Calculated properties

PBEsol run on TaTiB2 (space group P4/mmm), at the lattice parameters of TiTaC2 finished: resistivity times mean free path, ρλ (mean over directions) = 8.480 10⁻¹⁶ Ω m², resistivity times mean free path, ρλ (in the basal plane) = 8.580 10⁻¹⁶ Ω m², resistivity times mean free path, ρλ (along c) = 8.287 10⁻¹⁶ Ω m², Poisson's ratio (Hill average) = 0.281, longitudinal speed of sound in a polycrystal = 7.496 km/s, transverse speed of sound in a polycrystal = 4.140 km/s
PBEsol run on GaCuNi (space group P3m1) finished: resistivity times mean free path, ρλ (mean over directions) = 8.528 10⁻¹⁶ Ω m², resistivity times mean free path, ρλ (in the basal plane) = 8.379 10⁻¹⁶ Ω m², resistivity times mean free path, ρλ (along c) = 8.845 10⁻¹⁶ Ω m², Poisson's ratio (Hill average) = 0.361, longitudinal speed of sound in a polycrystal = 4.916 km/s, transverse speed of sound in a polycrystal = 2.290 km/s